DFT results

tetragonal Nb-Ag compound Nb5Ag2 (space group No. 139) was studied in r2SCAN meta-GGA, where its unit cell dimension a equals 3.361 Å, its c-axis length equals 22.11 Å, its calculated density equals 9.047 g/cm³, its average nearest-neighbor distance equals 2.810 Å, its minimum distance from Ag to its nearest neighbors equals 2.804 Å and its longest center-to-vertex distance in the Ag coordination polyhedron equals 3.361 Å. Within r2SCAN+D3(BJ), orthorhombic niobium molybdenum sulfide (NbMo3S8) (space group No. 44) is found to have a heat of formation of -1.11 eV/atom.